DFT results

PBEsol ΔSCF on r2SCAN+rVV10 geometries predicts that an F atom (bonded to Ta; F-Ta 1.84 Å) of intact adsorbed TaF5 on H-terminated Si(100)-(2×1) (one H per dimer atom) (coverage 0.85 per nm²) (remark: not checked against measurements) has a core-level F 1s binding-energy shift (relative to F bonded to Ta in gaseous TaF5, 1.84 Å from its heavy neighbour) of -2.08 eV. r2SCAN ΔSCF gives the silicon-vacancy pair (Si(Hf)–V(O)) in ordered Hf0.5Zr0.5O2 (space group Pc, No. 7) (polar orthorhombic phase, Hf and Zr in alternate (001) planes, charge -2, on the O site with 2 Hf at 2.04 to 2.13 Å and 1 Zr at 2.17 Å, atom: Si with 2 O at 1.73 to 1.74 Å, 1 Zr at 2.81 Å and 1 Hf at 2.89 Å, part of the defect) (remark: such values missed their lab check; the frozen core may make Si's shifts 10 to 20% too large) a core-level Si 2p binding-energy shift (relative to Si on Hf's site at charge 0) of -3.34 eV, an initial-state part of the Si 2p shift (relative to Si on Hf's site at charge 0) of -1.92 eV and a final-state (screening) part of the Si 2p shift (relative to Si on Hf's site at charge 0) of -1.42 eV. ωB97X-D3(BJ) gives the gas-phase abstraction Ir(EtCp)(cod) + H → Ir(cyclo[CH2CH2CHCHCH2CHCHCH])(EtCp) + H2 (cod: 1,5-cyclooctadiene) a C-H distance (reacting bond in the first reactant) of 1.10 Å, a C-H Mayer bond order (reacting bond in the first reactant) of 0.94, a Hirshfeld charge on the Ir in the first reactant of 0.19 e and a Hirshfeld charge on the C at the reaction site in the first reactant of -0.08 e. transition-state theory on RPBE//r2SCAN+rVV10 gives the reaction O-TaCl4* + GeH4 → O-TaHCl3* + GeH3Cl (ligand swap with a co-reactant; following O-H* + TaCl5 → O-TaCl4* + HCl; the grafted Ta is bonded to one O and one OH of the surface) on α-cristobalite SiO2(101) with single silanols (one OH per surface Si) at 4.9 per nm² (1.63 nm² cell) (remark: not checked against measurements; the products lie above the transition state) a log10 of the rate of crossing the barrier in s⁻¹ (from the gas at 1 Torr, per free site, 100 °C) of -13.1, a log10 of the rate of crossing the barrier in s⁻¹ (from the gas at 1 Torr, per free site, 200 °C) of -9.7, a log10 of the rate of crossing the barrier in s⁻¹ (from the gas at 1 Torr, per free site, 300 °C) of -7.4 and a log10 of the rate of crossing the barrier in s⁻¹ (from the gas at 1 Torr, per free site, 400 °C) of -5.8. r2SCAN+rVV10 predicts that Hf0.5Zr0.5O2 in the tetragonal P42/nmc structure with Zn replacing 9.38% of the cations, charge-balanced by vacancies on 4.69% of the O sites (stress-free, one quasi-random Zr15Hf14Zn3O61 cell) (remark: the tetragonal cell is distorted, and is tetragonal only on average) has a volume per cation site of 33.11 Å³. r2SCAN+rVV10//rev-vdW-DF2 gives scission of surface-bound Co(CO)4 into surface-bound Co(CO)3 and CO on Co(0001) (remark: this method puts whole depositions too far uphill; a ligand is bound by another atom than usual; its magnetic state may differ from rev-vdW-DF2's) a reaction energy (each species adsorbed separately) of -0.14 eV. r2SCAN with HSE06 band edges predicts that a hafnium substitutional on silicon (Hf(Si)) in beta-Si3N4 (space group P63/m, No. 176) has a zero phonon line (hole capture at charge -1) of 4.79 eV, a relaxation energy (hole capture at charge -1) of 1.24 eV, a mean phonon energy (hole capture at charge -1) of 86 meV, a lower bound on the Huang Rhys factor (hole capture at charge -1) of 14.3, a classical barrier to nonradiative capture (hole capture at charge -1) of 2.54 eV and an emission width at 300 K (hole capture at charge -1) of 0.80 eV. r2SCAN+rVV10 gives Hf0.5Zr0.5O2 in the polar orthorhombic Pca2_1 phase ((111) film at -2% biaxial strain, one quasi-random Hf16Zr16O64 cell, uniform polarization reversal through the tetragonal structure) a mean travel of the anions relative to the cations of 0.603 Å and an effective charge of an anion over its travel of -1.97 e. CCSD(T)//PBE0-D3(BJ) predicts that the gas-phase reaction GaH2(iPr) → GaH + C3H8 (remark: not checked against measurements) has an activation enthalpy at 298 K (one step) of 212.8 kJ/mol. HSE06 on r2SCAN geometries gives interstitial F at the core of the pure screw threading dislocation with b = [0001] in GaN (space group P63mc, No. 186) (Burgers vector [0001], line along [0001], lowest core structure found, one defect per 10.4 Å of line) (remark: not checked against measurements) a most stable charge state (at the core, Fermi level at mid-gap) of 1 e, a most stable charge state (in the bulk, Fermi level at mid-gap) of -1 e, a transition level above the bulk valence band (+1/-1, at the core) of 2.23 eV, a transition level above the bulk valence band (+3/+2, in the bulk) of 0.51 eV and a transition level above the bulk valence band (+2/-1, in the bulk) of 0.94 eV. rev-vdW-DF2 gives H2* on Al/Sc-terminated Al3Sc(111) precovered with 13.8 N*/nm² (1.16 nm² cell) (remark: this method missed its lab check on clean surfaces; the surface itself rearranges; the layer rearranges into a lower form than its reference; the layer is metastable) an adsorption energy (negative if bound) of -0.08 eV. r2SCAN+rVV10+SOC gives an adatom of H on free-standing monolayer MoS2 (2H) under 2% biaxial tension (remark: such values missed their lab check) a transition level above valence band (+1/0) of 0.83 eV, a transition level below conduction band (+1/0) of 0.45 eV, a transition level relative to the vacuum level (+1/0) of -5.18 eV, a transition level above valence band (0/-1) of 1.62 eV, a transition level below conduction band (0/-1) of -0.33 eV and a transition level relative to the vacuum level (0/-1) of -4.39 eV. ωB97M-V//ωB97X-D3(BJ) gives the gas-phase dissociation ReO3F⁻ → ReO2F + O⁻ (remark: not checked against measurements) a dissociation energy at 0 K of 6.12 eV. DFT-r2SCAN gives an interstitial silicon atom (Si(i)) in rhombohedral YOF a distance from the Si atom to its nearest neighbour, O (charge +2) of 1.72 Å, a distance from the Si atom to its nearest neighbour, O (charge 0) of 1.77 Å and a distance from the Si atom to its nearest neighbour, O (charge -2) of 1.78 Å. RPBE ΔSCF on r2SCAN+rVV10 geometries gives a surface Al atom (bonded to 6 Ru and 4 Al, and to 2 Co of the adsorbate; 0.1 Å below the adsorbate-free surface's top heavy atom) beside reacted dicobalt hexacarbonyl tert-butylacetylene (split into C10H9Co2O4 (on Al and Ru), 2 × CO (on Ru) and H (on Ru)) on bare RuAl(110) (coverage 1.00 per nm²) (remark: its lab check passed, but had no case like this; its calibration, in a metal, may not carry over; other products may be lower) a core-level Al 2p3/2 binding energy (from the Fermi level, calibrated to one measured line) of 72.09 eV. rev-vdW-DF2 gives the reaction Al(CH3)3F* → Al(CH3)2F* + CH3* on Mo(111) (remark: this method missed its lab check; no saddle, as the path falls straight to the products) an energy of the proposed path's top above the adsorbed reactant of 0.08 eV. rev-vdW-DF2 on r2SCAN+rVV10 geometries gives single Sc atom on S-deficient freestanding monolayer GaS, one S atom removed from the top surface (remark: the same calculation in r2SCAN+rVV10 missed its lab check) a binding energy (at its deepest site, against the free atom, positive if bound) of 4.46 eV, an energy relative to the free atom (at the transition state for passing through) of -2.31 eV, an energy relative to an adatom on the pristine sheet (at its deepest site) of -3.08 eV and an energy relative to an adatom on the pristine sheet (at the transition state for passing through) of -0.92 eV. CCSD(T)//ωB97X-D3(BJ) predicts that the gas-phase ion-pair formation e⁻ + AsHPh → AsPh⁺ + H⁻ + e⁻ (remark: not checked against measurements) has a thermochemical threshold energy at 0 K of 9.95 eV. CCSD(T)//ωB97X-D3(BJ) predicts that the gas-phase dissociation SiFI2 → SiFI + I (remark: not checked against measurements) has a bond dissociation energy at 0 K of 1.31 eV. transition-state theory on HSE06-D3(BJ)//r2SCAN+rVV10 predicts that bis(cyclopentadienyl)dihydridomolybdenum adsorbed on a full inhibitor layer of bis(dimethylamino)dimethylsilane (bound by SiMe2(NMe2)2 + H* → SiC4H12N* + C2H7N; 1.8 per nm²) on amorphous Al2O3 with 7.2 OH per nm² (1.11 nm² cell, gas at 10 Pa) (remark: not checked against measurements; one patch of a glass that a learned potential made; the slab has a lower form; with estimated vibrations) has a log10 of the equilibrium fractional coverage by the intact molecule, ignoring reactions (250 °C) of -7.8. DFT-HSE06 gives a sulfur substitutional on silicon (S(Si)) in zincblende Si0.5Ge0.5 (an ordered alloy, in its lowest form at each charge) (remark: not checked against measurements) a relaxation volume (charge 0) of 4.2 Å³, a slope of the formation energy with tensile biaxial strain in the (001) plane (charge 0) of -29 meV/% and a slope of the formation energy with tensile strain under uniaxial stress along [110] (charge 0) of -14 meV/%. DFT-r2SCAN predicts that an In atom (bonded to 5 O; 3.71 Å from the defect) at interstitial H (charge +1; as a hydroxyl; nearest metals Ga at 2.5 Å, In at 2.7 Å, Zn at 3.0 Å, In at 3.2 Å and Ga at 3.6 Å) in amorphous InGaZnO4 generated with a cooling rate of 270 K/ps (remark: not checked against measurements; a learned potential made the glass; without the cell's charged background, about 0.2 eV higher per unit of positive charge; with the core hole its sign may differ) has an initial-state In 1s binding-energy shift (relative to its element's mean in the defect-free film) of 0.07 eV and an initial-state In 1s binding-energy shift (relative to the same atom without the defect) of -0.12 eV. CCSD(T)//ωB97X-D3(BJ) predicts that ion-pair production in the gas phase (e + SnF3I → SnF2I⁺ + F⁻ + e) (remark: not checked against measurements) has a thermochemical threshold energy at 0 K of 10.19 eV. optB88-vdW//rev-vdW-DF2 predicts that the reaction CH2NH2* → CHNH2* + H* on Rh(111) (remark: the same calculation in rev-vdW-DF2 missed its lab check) has an activation barrier from the adsorbed reactant of 0.60 eV.